Computed values

Within PBEsol, a neutral Cl vacancy (V_Cl) in americium(III) chloride (AmCl3) (space group P63/m) (24-atom cell) is found to have an average outward movement of the atoms coordinating the defect site of -0.044 angstrom and a largest host-atom relaxation distance of 0.374 angstrom.